Computed values

Compound & Space group & Case & Functional & Remark & Defect formation energy [eV] \\
\hline
SbSBr & C2/m & neutral Sb-on-S antisite, 36-atom cell, from the pure elements & DFT-r2SCAN & doubtful: it includes the strain energy of another functional's geometry & 1.9 \\
Ga2Au3Ba & P6/mmm & V_Au^{0}, 36-atom cell, chemical potentials of the pure elements & DFT-HSE06 & doubtful: it includes the strain energy of another functional's geometry & 0.8 \\